Computed values

cubic CuNa3Br4 (P-43m, cubic) / PW91 / ΔE_f -1.44 eV per atom
Co4SiGe3 (R3) / PET-OMat-S (machine-learned potential) / ΔE_f -0.29 eV per atom
BaCuSnTe4 (I-4) / MS2 (remark: doubtful: it includes the strain energy of another functional's geometry) / ΔE_f -0.54 eV per atom
HfZrN2 (C2/m) / PET-OMat-S (machine-learned potential) / ΔE_f -1.82 eV per atom
rhombohedral Ti4HfN5 (R-3m, rhombohedral) / LDA (remark: doubtful: it includes the strain energy of another functional's geometry) / ΔE_f -2.16 eV per atom
orthorhombic MnIrO4 (Cmmm, orthorhombic) / WC (remark: not the ground state; doubtful: it includes the strain energy of another functional's geometry) / ΔE_f -1.28 eV per atom
orthorhombic B2Al2P3As (Amm2, orthorhombic) / GGA-PBEsol / ΔE_f -0.18 eV per atom
Ru2WVO8 (Cmmm) / r²SCAN+rVV10 / ΔE_f -1.84 eV per atom
monoclinic Al6NbTa (C2/m, monoclinic) / GGA-PBEsol / ΔE_f -0.38 eV per atom
willemite-II Si3N4 / AM05 / ΔE_f -1.06 eV per atom; vs measured: Si3N4 (phase not stated): formation enthalpy = -787.8 kJ/mol (298.15 K)
orthorhombic Cu2ClI (Pmc21, orthorhombic) / SevenNet-l3i5 (machine-learned potential) / ΔE_f -0.31 eV per atom
hexagonal Na6PBi (P-6m2, hexagonal) / SevenNet-0 (machine-learned potential) / ΔE_f -0.32 eV per atom